First-principles data

orthorhombic TlI7 (No. 55) | r2SCAN+rVV10 | volume 40.9 Å³ per atom